Calculated properties

Ta$_4$SiB$_5$ (space group Cmcm), isolated Ti solute atom | r2SCAN meta-GGA | enthalpy of solution of Ti substituting for Ta -2.58 eV | ΔH$_{sol}$(Ti on Ta site) at saturation -0.08 eV | volume change per Ti atom substituting for Ta -1.5 Å3